1. SrIn2Bi (Pmmn), (001) surface, 15.2 Å film: HSE06 hybrid DFT (remark: doubtful: it includes the strain energy of another functional's geometry) γ_surf 0.48 J/m^2
2. ordered Si0.5Ge0.5O2 (Cmmm), (010) surface plane, 6.1 Å film: SevenNet-l3i5 (machine-learned potential) γ_surf 0.81 J/m^2